formula  symmetry  case  functional  remark  result
regular Si-Si bond near the SiO$_{2}$/strained-Si$_{0.75}$Ge$_{0.25}$(001) interface (lattice-matched in plane to Si)  -  1.6 Å into the Si0.75Ge0.25 from interface 1, total charge 0, reaction: Si-Si + HCl → Si-Cl + H-Si  HISS  one path at one site in one model; not checked against measurements  energy difference between final and initial states, E$_{f}$ − E$_{i}$ 0.48 eV
CCHCHCHCCHCHC adsorbed on Rh(111) with an O precoverage of 6.0 nm⁻²  -  A = 1.01 nm²  RPBE//rev-vdW-DF2  the same calculation in rev-vdW-DF2 missed its lab check on clean surfaces; the layer rearranges into a higher form than its reference, and a lower one may exist  formation energy ΔE$_{f}$ with respect to gaseous CH$_{4}$ and H$_{2}$ 12.69 eV; coverage-induced change in adsorption energy from the clean surface (positive if weaker) 2.26 eV
amorphous Si3N4 with 4.3 NH2 and 4.3 NH per nm²  -  reaction Mo(MeCp)(CO)2(NO) → Mo(MeCp)(CO)(NO)* + CO (Mo(MeCp)(CO)2(NO) = dicarbonyl(methylcyclopentadienyl)(nitrosyl)molybdenum) at a full inhibitor layer of acetylacetone (enol) (bound by Hacac + NH2* → C5H7O2* + NH3; 3.4 per nm²), less one molecule per cell,, 1.16 nm² cell  HSE06-D3(BJ)//r²SCAN+rVV10  not checked against measurements; an unconfirmed saddle; its edge-sharing tetrahedra may be unusually reactive; one patch of a glass that a learned potential made; the slab has a lower form  energy of the transition state with respect to the separated reactants 1.78 eV; activation energy E$_{a}$ referenced to the adsorbed state 2.62 eV; change in transition-state energy on inhibition, inhibited minus uninhibited, most favourable site on each surface 1.50 eV
orthorhombic Pca2_1 ZrO$_{2}$ with Y and Ge on 6.25% and 3.12% of the cation sites and compensating V_O on 1.56% of the O sites  -  fully relaxed, single Zr$_{29}$Y$_{2}$GeO$_{63}$ SQS  r²SCAN+rVV10  -  V/N$_{cation}$ 34.16 Å³; average polar distortion amplitude per anion, measured from the fluorite positions 0.245 Å
amorphous InGaZnO_x (In/Ga/Zn molar ratio 4/1/1)  -  O atom (neighbours Ga at 1.91 Å (which has 4 O), Zn at 2.04 Å (4 O), In at 2.14 Å (5 O), In at 2.21 Å (6 O); 3.8 Å from the defect) at an O vacancy (charge +2; the missing O was bonded to 2 In, 1 Ga and 1 Zn; nearest metals Ga at 2.3 Å, In at 2.3 Å, In at 2.5 Å, Zn at 2.7 Å and In at 3.6 Å), 1 eV line broadening, absolute energy scale set by the measured peak of ZnO  r²SCAN with a full core hole  not checked against measurements; a learned potential made the glass; includes a lasting rearrangement of the glass  O K-edge XANES peak height (absolute cross section, peak 1 of 3) 1.20 Mb; σ$_{peak}$ (O K-edge, 2nd of 3 peaks) 0.65 Mb; absolute height of the 3rd of 3 oxygen K-edge absorption peaks 0.47 Mb
the gas-phase dissociative ionization e⁻ + AlMe2(OtBu) → AlMe(OtBu) + CH3⁺ + 2 e⁻  -  -  B2GP-PLYP-D3(BJ)//ωB97X-D3(BJ)  not checked against measurements  reaction threshold energy from thermochemistry at 0 K 13.22 eV
ligand substitution [Co(H$_{2}$O)$_{6}$]²⁺ + C$_{4}$H$_{4}$NO$_{2}$⁻ ⇄ [Co(C$_{4}$H$_{4}$NO$_{2}$)(H$_{2}$O)$_{5}$]⁺ + H$_{2}$O in aqueous medium  -  ligand, in any protonation state: succinimidate  PBE0-D3(BJ)/SMD//B3LYP-D4 with no outer waters  the same calculation in ωB97M-V/SMD missed its lab check; the method's mean absolute error on like measurements is 8.8 log units  decadic logarithm of the complexation constant at 25 °C 10.9
GaAs:S (F-43m, N_S = 3.4×10²⁰ cm⁻³, 1.56% of As sites)  -  neutral dopants in a periodic supercell, undoped r2SCAN lattice parameters, without SOC  LAK on r²SCAN geometries  the same calculation in HSE06 missed its lab check  BM shift (undoped host, RBA, same electron density n) 0.524 eV; optical effective mass for the same electron doping modeled by a rigid Fermi-level shift in the undoped host 0.191 mₑ; unscreened plasma energy E$_{p}$ for an equal density of conduction electrons in the frozen band structure of the undoped crystal 1.58 eV
film of Hf$_{0.5}$Zr$_{0.5}$O$_{2}$ on SiO$_{2}$-covered Si(001)  -  O atom (bonded to 2 Hf at 2.02 to 2.11 Å and 1 Zr at 2.12 Å; 0.6 Å into the amorphous Hf0.5Zr0.5O2 from the SiO2/Hf0.5Zr0.5O2 interface nearest the channel's upper face) in a stack  PBEsol ΔSCF on HSE06 geometries  atoms' shifts narrowly missed their lab check; one small model of the interface; a final state kept from drawing electrons into an empty level; includes this model's interface dipole  O 1s BE shift (vs. mean line inside the a-SiO$_{2}$ on top of the channel) -0.89 eV; initial-state component of the O 1s binding-energy shift, referenced to the average peak position inside the a-SiO$_{2}$ on the channel's top surface 0.34 eV; final-state term of ΔBE(O 1s) vs. avg. BE inside a-SiO$_{2}$ on the channel's top side -1.23 eV
bare TiN(100) surface  -  C atom (in C3H5O2; bonded to 2 O and C) of reacted EtCOOH (split into C3H5O2 (on Ti) and H (on Ti)), areal coverage of 0.86 per square nanometer  r²SCAN ΔSCF on r²SCAN+rVV10 geometries  not checked against measurements; other products may be lower  C 1s core-electron binding energy shift (ΔCEBE) from C bonded to 2 O and C in an isolated EtCOOH molecule, with the adsorbate-free slab's work function added -4.66 eV; initial-state part of the C 1s shift (relative to C bonded to 2 O and C in gaseous EtCOOH, after adding the adsorbate-free surface's work function) -0.74 eV; final-state (screening) part of the C 1s shift (relative to C bonded to 2 O and C in gaseous EtCOOH, after adding the adsorbate-free surface's work function) -3.92 eV
YRuGa$_{3}$  Pm$\bar{3}$m  r2SCAN-optimized geometry  PBEsol  -  ρ₀λ figure of merit in the constant-mean-free-path approximation 20.7 ×10⁻¹⁶ Ω m²
clean Mo(110)  -  O atom (in C4O4W; bonded to C, and to 2 Mo of the surface) of the adsorbed product of the step W(CO)5* → W(CO)4* + CO* (earlier: W(CO)6 dissociates at its bond to CO), areal coverage of 0.89 per square nanometer  PBEsol ΔSCF on r²SCAN+rVV10 geometries  its lab check passed, but had no case like this; the product may have lower forms  binding energy E$_{b}$ of the oxygen 1s level with respect to the Fermi energy after calibration to one experimental line 531.45 eV
monoclinic (P21/c) Hf0.5Zr0.5O2 with Ti on 6.25% of the cation sites  -  clamped to the polar phase's (001) plane at -1% biaxial strain, in its own lowest orientation, one quasi-random Hf15Zr15Ti2O64 cell  r²SCAN+rVV10  -  effective coordination number (ECN) of Ti 5.9; mean bond length around Ti 2.009 Å; effective coordination number (ECN) of Hf 6.7; mean bond length around Hf 2.118 Å; effective coordination number (ECN) of Zr 6.7; mean bond length around Zr 2.128 Å
gas-phase dissociation BH(OMe)⁻ → BH + OCH3⁻  -  -  ωB97M-V//ωB97X-D3(BJ)  not checked against measurements  fragmentation energy at 0 K 3.69 eV
adsorbed C$_{2}$H$_{4}$ on Si(110):H with every surface Si site bearing one H  -  molecular adsorption, coverage 0.80 nm⁻²  HSE06-D3//r²SCAN+rVV10  not checked against measurements; at best metastable, as a reacted form is lower in r2SCAN+rVV10  E$_{slab}$+ads − E$_{slab}$ − E$_{ads}$,free -0.20 eV
gaseous YHCl2⁺  -  doublet, cation of: dichlorohydridoyttrium  ωB97X-D3(BJ)  -  Hirshfeld partial charge on yttrium 1.16 e; Hirshfeld partial charge on hydrogen 0.17 e; charge on each chlorine atom by Hirshfeld partitioning -0.16 e; Y Hirshfeld spin population 0.18; H Hirshfeld spin population 0.82; per-atom Cl Hirshfeld spin population 0.00
bcc K  -  r2SCAN-optimized geometry  PBEsol + Boltzmann transport with a constant mean free path  the same calculation in r2SCAN missed its lab check  ordinary low-field Hall coefficient R$_{H}$ at 295 K (negative for electrons) -4.78 ×10⁻¹⁰ m³/C
(101) surface of α-cristobalite SiO$_{2}$ with a single-silanol density of 4.9 nm⁻²  -  Mo atom (in C8H19MoN2O; bonded to 2 N and O, and to O of the surface) of the adsorbed product of the step O-Mo(NtBu)2(NMe2)* + H2O → O-Mo(NtBu)2(OH)* + HNMe2 (earlier: Mo(NtBu)2(NMe2)2 binds at O-H and loses NMe2 as HNMe2), areal coverage of 0.61 per square nanometer  r²SCAN ΔSCF on r²SCAN+rVV10 geometries  its lab check passed, but had no case like this; its calibration, in a metal, may not carry over; the product may have lower forms; less sure for a transition metal in a compound  Mo 3d5/2 core-level binding energy (CLBE, from the surface's pre-adsorption vacuum level, aligned to one measured peak) 236.79 eV
peroxide-type STH defect (q = +2) in a-InGaZnO (In/Ga/Zn = 10/1/1)  -  sites at the valence band top, averaged  DD-PBE0  a learned potential made the glass; not checked against measurements, and a related check on crystals missed  E$_{CBM}$ - E(+2/0) 1.44 eV; E(+2/0) - E$_{VBM}$ 1.30 eV
P-doped amorphous SiO2 (PSG) with eight Si atoms for every P atom (simulation cell Si$_{32}$P$_{4}$O$_{74}$)  -  one CO2 molecule  rev-vdW-DF2 on r²SCAN+rVV10 geometries  not checked against measurements; the glass is a bond-switching model  energy of solution at the energetically preferred site (w.r.t. the free gas, negative means bound, median of 5 model cells) -0.36 eV
wurtzite AlN with B on 16.7% of the cation sites  -  (0001) film at -1% biaxial strain, one quasi-random Al40B8N48 cell, single domain  PBEsol  the same calculation in r2SCAN+rVV10 missed its lab check; functionals disagree widely  d$_{33}$,f along the film normal 2.62 pm/V
transition state for diffusion of H into the Al-terminated θ-CuAl2(001) surface  -  H coverage 9.6 nm⁻² (7 per cell), least strongly bound atom between its lowest-energy surface and subsurface (depth ≤ 2.15 Å) sites, others stay on the surface  rev-vdW-DF2  the saddle leads to a state with another adatom moved  lower of the two H vibrational frequencies perpendicular to the path (host atoms fixed) 671 1/cm; higher frequency of the two H modes orthogonal to the reaction coordinate in a rigid host 941 1/cm
a-InGaZnO$_{4}$ with OH coverage of 6.9 nm⁻²  -  O atom (in C5HF6O2; bonded to C, and to Ga of the surface; one of 2 alike) of reacted hexafluoroacetylacetone (enol) (split into C5HF6O2 (on Ga) and H (on O)), areal coverage of 0.86 per square nanometer  HSE06 ΔSCF on r²SCAN+rVV10 geometries  its lab check passed, but had no case like this; one small patch, and a learned potential made the glass; the surface is metastable, as it has a lower form; other products may be lower  O 1s core-level binding energy (CLBE, from the surface's pre-adsorption vacuum level, aligned to one measured peak) 537.22 eV; ΔBE(O 1s) vs. the substrate peak 2.68 eV
m-HfO$_{2}$  -  O–Si complex ($\mathrm{O_{i}}$–$\mathrm{Si_{Hf}}$), charge 0, at a 4-fold site of O, C1 symmetry, local vibrational mode: the highest of 2, mainly a stretch of O-O  PBEsol at r²SCAN's lattice  its lab check passed, but had no case like this  ν$_{harm}$ 947 1/cm
gas-phase reaction of Sb(NH$_{2}$) with a free electron to produce Sb and the NH$_{2}$⁻ anion  -  -  CCSD(T)//ωB97X-D3(BJ)  not checked against measurements; a ground state's spin is unsure  reaction threshold energy from thermochemistry at 0 K 1.53 eV
one Si atom occupying the Ni lattice site 5.0 Å below the Ni/Si-terminated (010) face of NiSi  -  lattice constants ordered b < a < c  rev-vdW-DF2  -  z(Si) − z(top atoms of clean surface) -4.92 Å; off-centre displacement of the silicon atom 0.07 Å; distance from the Si atom to its nearest Si neighbor 2.43 Å; shortest Si–Ni distance 2.56 Å; AIM atomic charge q_Si 0.12 e; greatest distance moved by a host atom 0.20 Å
clean Ru(0001)  -  reaction [CH3S]* + HfCp(NMe2)3 → NMe2* + [CH3S]Hf(C5H5)(NMe2)2 (HfCp(NMe2)3 = (cyclopentadienyl)tris(dimethylamido)hafnium) at a full inhibitor layer of methanethiol (bound by MeSH → CH3S* + ½ H2; 6.3 per nm²), less one molecule per cell,, supercell area of 1.57 nm²  rev-vdW-DF2//r²SCAN+rVV10  not checked against measurements; an unconfirmed saddle  energy of the transition state with respect to the separated reactants 1.77 eV; activation energy E$_{a}$ referenced to the adsorbed state 2.37 eV
ZB GaAs  -  Ru-on-Ga substitution (RuGa), q = +1, defect density 1×10²⁰ cm⁻³, RTA at 300 K, without phonon-carrier scattering  r²SCAN + T-matrix and Boltzmann transport  this method missed its lab check on dopants that give free carriers; the defect's scattering is probably a little low  frequency at which the cumulative κ$_{L}$ reaches 50% of its total 1.7 THz; phonon MFP Λ at κ$_{cum}$/κ$_{L}$ = 50% 210 nm
cubic In$_{2}$O$_{3}$  -  F–C complex (FO–CO), in the q = -1 charge state  r2SCAN  -  Bader charge on a single In atom at 1.7 Å from the defect centre 1.69 e; Bader charge on a single In atom at 1.9 Å from the defect centre 1.68 e; avg. Bader charge (2 O sites, 2.9 Å from defect center) -1.29 e; Bader charge on a single O atom at 3.1 Å from the defect centre -1.30 e; Bader charge of one In atom 3.1 Å from the defect center (lower value of the 2 types at that distance) 1.73 e; partial charge q from Bader analysis of one In atom 3.1 Å away from the defect center, the higher in signed value of 2 types there 1.94 e
HF-mediated Si–O bond scission in the SiO$_{2}$ model cluster Si(OSiH$_{3}$)$_{3}$-OSiH$_{3}$ in water  -  plus 3 explicit H2O, etchant conc. 1 M, proceeding associatively  LC-ωPBE-D3(BJ)/SMD//B3LYP-D4  this method missed its lab check; in ωB97M-V/SMD it lies below a neighboring minimum, so is no barrier from that side  relative Gibbs energy of TS2 (hydrogen transfer, 25 °C, separated reactants as zero) 52.7 kJ mol⁻¹; ΔG‡ for Si-O bond cleavage via TS3 measured from the separated reactants at 25 °C 56.2 kJ mol⁻¹
zinc-blende Si$_{0.5}$Ge$_{0.5}$  -  vacancy–vacancy complex (VSi–VGe), an ordered alloy, charge -2, spin 1, about Cs symmetry, nucleus: Ge with 3 Si at 2.41 to 2.42 Å, with the most spin, mean of 2 alike  r²SCAN on HSE06 geometries  -  atomic spin population (Voronoi partitioning) 0.290 electrons
ZrCuGeAs  P4/nmm  r2SCAN structure  LAK  -  Sharvin conductance per unit area through the (001) plane 0.112 ×10¹⁵ S/m²; Sharvin conductance per unit area through the (100) plane 0.247 ×10¹⁵ S/m²; Sharvin conductance per unit area through the (110) plane 0.213 ×10¹⁵ S/m²; Sharvin conductance per unit area through the (101) plane 0.235 ×10¹⁵ S/m²; Sharvin conductance per unit area through the (111) plane 0.209 ×10¹⁵ S/m²